Simulation summary

[PBE+D3(BJ)] MoPBr [P63mc]: a = 3.208 Å, cell parameter along the c axis = 12.30 Å, density ρ = 6.265 g/cc, mean nearest-neighbor separation = 2.488 Å, mean layer spacing = 6.150 Å
[GGA-PBEsol] ordered NaAuTe0.5Se0.5 [P4mm]: a = 4.338 Å, cell parameter along the c axis = 7.257 Å, density ρ = 7.860 g/cc, mean nearest-neighbor separation = 2.897 Å, average nearest-neighbor distance around Au (CN = 12) = 3.031 Å
[GGA-PBEsol] Al3Ga4PAs6 [R3m], Ge_Ga center (site 1 of 4), dopant: Ge, 8.33%: a = 4.000 Å, cell parameter along the c axis = 68.27 Å, average of the 4 shortest interatomic distances from the doping site = 2.483 Å, relative change in volume per atom = 0.422 %
[GGA-PBE] AlIn4N2Sb3 [R3m]: a = 4.130 Å, cell parameter along the c axis = 53.32 Å, density ρ = 5.563 g/cc, mean nearest-neighbor separation = 2.419 Å, shortest interatomic distance = 2.159 Å